{"formula": "Ti(CO3)2", "sg": "Pa-3, No. 205", "xc": "the study of doping limits (r²SCAN+rVV10, against HSE06's band edges)", "p-type pinning energy relative to the VBM [eV]": 1.27, "n-type pinning energy below the CBM [eV]": -0.17}
{"formula": "La4Re6O19", "sg": "I23", "xc": "r2SCAN", "shear modulus of elasticity [GPa]": 66, "Young modulus [GPa]": 171}
{"formula": "kesterite-type CuZn2InS4", "xc": "HSE06", "theoretical smallest direct gap [eV]": 2.02, "theoretical E_g (with SOC) [eV]": 2.02}
{"formula": "Cr2Rh2C(0001) slab", "sg": "R-3m, No. 166", "xc": "r2SCAN", "surface energy σ [J m⁻²]": 1.7}
{"formula": "RaCaTi2O6", "sg": "P4/mmm, No. 123", "xc": "HSE06 with spin-orbit coupling where it matters, over all directions", "effective mass of electrons [m0]": 0.72}
{"formula": "CaAl2Si2-type BaMg2As2(20-21) slab", "xc": "r²SCAN+rVV10", "surface energy σ [J m⁻²]": 0.8}
{"formula": "CaAl2P2", "sg": "P63/mmc", "xc": "an optimally tuned hybrid", "theoretical VBM–CBM gap [eV]": 1.0}
{"formula": "rocksalt KCl", "sg": "Fm-3m, No. 225", "xc": "r2SCAN", "net magnetic moment μ [μB per atom]": 0.0}
{"formula": "La2ZnO4", "sg": "Pnma, No. 62", "xc": "r²SCAN+rVV10", "depth of the electron polaron state below the conduction band minimum [eV]": 2.44, "self-trapping energy of the electron polaron [eV]": 0.88}
{"formula": "Hf3Te", "sg": "P4/nmm, No. 129", "xc": "r²SCAN+rVV10", "surface energy of the most stable facet and termination [J m⁻²]": 0.24, "electron work function for the energetically most favorable surface orientation and termination [eV]": 4.08}
{"formula": "KRu2P2", "sg": "I4/mmm", "xc": "r2SCAN", "shear modulus of elasticity [GPa]": 35, "Young modulus [GPa]": 86}
{"formula": "Y2Co3Al", "sg": "R-3m", "xc": "r2SCAN", "net magnetic moment μ [μB per atom]": 0.7}
{"formula": "Fe15RuPt40", "sg": "P1, No. 1", "xc": "r2SCAN", "E_f [eV/atom]": -0.2}
{"formula": "wurtzite ZnO", "case": "point defect Au(Zn)", "xc": "the study of a defect (r²SCAN, along one configuration coordinate)", "full width at half-maximum (FWHM) of the defect-related PL band at 300 K [eV]": 0.41}
{"formula": "wurtzite InP", "sg": "P63mc", "case": "interstitial Cu", "xc": "r2SCAN", "ΔV on adding one Cu atom [Å3]": 14.7, "net cell magnetic moment change ΔM for one added Cu atom [μB]": 0.00}
{"formula": "Bi16GaSn15O56", "sg": "P-1, No. 2", "xc": "r2SCAN", "remark": "the magnetic order is undecided", "net magnetic moment μ [μB per atom]": 0.0}
{"formula": "Ba12La8Ti8TaNb7O60", "sg": "P3m1, No. 156", "xc": "HSE06", "theoretical VBM–CBM gap [eV]": 4.0}
{"formula": "low-temperature Mn4Al11(111) slab", "xc": "r2SCAN", "adsorption energy E_ads of F at the r2SCAN level [eV]": -2.007}
{"formula": "BaPd2As2", "sg": "P4/mmm", "case": "(113) surface", "xc": "r2SCAN", "surface energy σ [J m⁻²]": 0.7}
{"formula": "AgAuSe4", "sg": "P21/m, No. 11", "xc": "r2SCAN", "E_f [eV/atom]": -0.1}
{"formula": "hcp Tc", "sg": "P63/mmc", "case": "(10-11) surface", "xc": "r2SCAN", "E_vac − E_F [eV]": 4.7, "experimental value": "Tc (P63/mmc): work function 4.58 eV (polycrystal)"}
{"formula": "Y12Sn4SiS28", "sg": "P1", "xc": "r²SCAN+rVV10", "cell volume per atom [Å^3/atom]": 22}
{"formula": "HgAs2", "sg": "C2/m, No. 12", "xc": "r²SCAN+D4", "cell volume per atom [Å^3/atom]": 25}
{"formula": "WNi6Zn", "sg": "P4/mmm, No. 123", "xc": "r2SCAN", "net magnetic moment μ [μB per atom]": 0.0}
{"formula": "HeLu2Hf2O7", "sg": "Fd-3m, No. 227", "xc": "r2SCAN", "net magnetic moment μ [μB per atom]": 0.0}
{"formula": "keithconnite (Pd20Te7)", "case": "(01-12)-oriented surface", "xc": "the study of adsorption in BEEF-vdW (on RPBE's structures)", "BEEF-vdW error estimate for E_ads(H) [eV]": 0.09, "BEEF-vdW uncertainty in the adsorption energy of CO [eV]": 0.14, "Bayesian error estimate (BEEF-vdW) for the difference in hydrogen and CO adsorption energies [eV]": 0.08}
{"formula": "Nd7Se8", "sg": "Fm-3m", "xc": "r²SCAN+rVV10", "shear modulus of elasticity [GPa]": 39, "Young modulus [GPa]": 99}
{"formula": "LaMg4Al2", "sg": "P42/mnm, No. 136", "xc": "r2SCAN", "cell volume per atom [Å^3/atom]": 24}
{"formula": "half-Heusler ScNiSb", "sg": "F-43m, No. 216", "xc": "r2SCAN", "donor level depth E_C − E_D (hydrogenic model) [meV]": 34.5, "orbit radius of a donor electron in the hydrogenic model [Å]": 9.6, "static dielectric constant for point-charge screening": 20.7}
{"formula": "Hg2GeSe4", "sg": "I-4", "xc": "r²SCANh", "net magnetic moment μ [μB per atom]": 0.0}
{"formula": "BaPd3Au2", "sg": "Cmmm", "xc": "r2SCAN", "density ρ [g/cm^3]": 11.58, "signed distance to the hull of all other phases (positive above) [meV/atom]": 5, "E_coh [eV/atom]": 4.05, "D(E_F) [per eV per atom]": 0.41}
{"formula": "Ca2BiGaO6", "sg": "P21/c", "case": "element: O, face: (1 0 0)", "xc": "r2SCAN", "surface oxygen vacancy formation energy [eV]": -0.42}